DFT results

1. C16H23N3O6 (P1): r2SCAN+SOC valence spin splitting 0.00 meV, conduction spin splitting 0.00 meV
2. AuRh5Se8 (F-43m, No. 216): r²SCAN states at the Fermi level per eV per atom of its element (Au 5d) 0.13, states at the Fermi level per eV per atom of its element (Rh 4d) 0.57, states at the Fermi level per eV per atom of its element (Se 4p) 0.35
3. arsenic(III) sulfide (R-3m, No. 166): r2SCAN+rVV10 electrons per atom (filled shells, As 4s) 1.9, band centre from the valence band top (filled shells, As 4s) -10.26 eV, electrons per atom (filled shells, As 4p) 2.6, electrons per atom (filled shells, S 3p) 4.4, band centre from the valence band top (filled shells, S 3p) -3.30 eV
4. Ce2Ni3ZnSi4 (P-4m2, No. 115): r²SCAN formation energy -0.76 eV per atom
5. Cs2TiSnO4 (Pmmn, No. 59): r²SCAN mean Bader basin volume (Cs) 34.0 Å³, mean Bader basin volume (Ti) 8.4 Å³, mean Bader basin volume (Sn) 24.7 Å³, mean Bader basin volume (O) 17.5 Å³
6. Mg3MnO4 (I4/mmm, No. 139): r2SCAN+U mean Bader charge (Mg) 1.75 e, mean Bader charge (Mn) 1.46 e, mean Bader charge (O) -1.68 e
7. RbYSe2 (P63/mmc, No. 194): HSE06 calculated least direct gap 3.62 eV, calculated band gap with spin-orbit coupling 2.67 eV, calculated least direct gap with spin-orbit coupling 3.52 eV
8. lanthanum hafnate (Cmc21, No. 36): r²SCAN hole mass (along c) 2.8 m_e, hole mass (along b) 6.7 m_e, hole mass (along a) 9.5 m_e
9. Y4SbSe2 (Cmcm, No. 63): r2SCAN+rVV10 absorption of a small sphere in water (400 to 700 nm) 23 μm²/μm³, absorption of a small sphere in water (700 to 1350 nm) 9.2 μm²/μm³
10. CaHfWO6 (P-31c, No. 163): r²SCAN mean Bader charge (Ca) 1.68 e, mean Bader charge (Hf) 2.70 e, mean Bader charge (W) 3.15 e, mean Bader charge (O) -1.25 e
11. ZnSO4 (I-4): r²SCAN distance to the next valence band 0.04 eV
12. SrAgGa6 (P4/mmm): r²SCAN absorption of a small sphere in water (400 to 700 nm) 12 μm²/μm³, absorption of a small sphere in water (700 to 1350 nm) 4.3 μm²/μm³